First-principles data

monoclinic MoWS2Te2 in P2_1/m, no. 11
functional: r2SCAN+D3(BJ)
cell parameter a: 6.014 Å
b lattice parameter: 3.251 Å
cell parameter along the c axis: 14.42 Å

monoclinic SnCdGe2O6 (001) surface in C2/c, no. 15, slab thickness = 5.3 Å
functional: r2SCAN
calculated band gap: 2.68 eV

triclinic In4Au2Pd in P-1, no. 2
functional: r2SCAN
electronic density of states near the Fermi level (within about 0.4 eV): 0.312 states/eV per atom

trigonal Sn4InCu2Au in P-3m1, no. 164
functional: r2SCAN
electronic density of states near the Fermi level (within about 0.2 eV): 0.413 states/eV per atom

monoclinic SnBa4GeO8 in Pm, no. 6
functional: r2SCAN
atomic volume: 18.7 Å3/atom

tetragonal Ni2PdSc in P4/mmm, no. 123, point defect Au_Pd, substitution level 1/8
functional: r2SCAN
electronic density of states near the Fermi level (within about 0.4 eV): 0.617 states/eV per atom
maximum local spin moment: 0.328 μB

orthorhombic Bi4Cd3MgNa2Rb2 in Fmm2, no. 42
functional: PET-MAD-S 1.6 (machine-learned potential)
E_form: -0.42 eV per atom

hexagonal Mg2Ge3O8 in P6_3mc, no. 186, point defect Li_i^0, 26-atom supercell, referenced to the pure elements
functional: HSE06
remark: doubtful: it includes the strain energy of another functional's geometry
formation energy: 0.16 eV

hexagonal AlIrTa in P-62m, no. 189, point defect Al_Ta^0, supercell of 27 atoms
functional: r2SCAN
electronic density of states near the Fermi level (within about 0.4 eV): 0.393 states/eV per atom

Hf3Ge2 in P4/mbm, Mg substituting for Ge, 1 in 12
functional: optB88-vdW
electronic density of states near the Fermi level (within about 0.4 eV): 0.708 states/eV per atom

Sc5GeS4 in I4/m
functional: r2SCAN-L
electronic density of states near the Fermi level (within about 0.2 eV): 0.465 states/eV per atom

rhombohedral ThOI2 in R3m, no. 160, point defect Y_Th, substitution level 1/7
functional: HSE06+D3(BJ)
calculated occupied-unoccupied gap: 0.000 eV